Simulation summary

| formula | case | theory | remark | ¹⁷O quadrupolar coupling constant C_Q [MHz] |
|---|---|---|---|---|
| reduced-density amorphous InGaZnO4 (ρ = 5.53 g cm⁻³) | O atom (bonded to 1 In, 1 Ga and 1 Zn; 3.48 Å from the defect) at interstitial H (charge -1; as a hydroxyl; nearest metals Ga at 2.4 Å, Zn at 2.5 Å, Zn at 2.5 Å, Zn at 2.9 Å and Ga at 3.1 Å) | LAK on r²SCAN geometries | such values missed their lab check; a learned potential made the glass; it may ionize in a larger cell; metals trap two of the electrons, and in HSE06 such forms are almost never as stable as charge +1; includes a lasting rearrangement of the glass | 4.68 |